First-principles data

When the recoil ejection of Cl from the surface of chlorine-terminated silicon (111) surface with one Cl on each topmost atom (kick 25° from the outward normal at a random open azimuth to the Cl atom, which has 1 Cl-Si bond to the surface and is outermost, 1.15 nm² cell at 0 K) is calculated with r2SCAN meta-GGA (remark: Bader's method divides the host's own bonds unreliably), the average net atomic charge (Bader) per Si atom bonded to it before the recoil is applied is 0.76 e.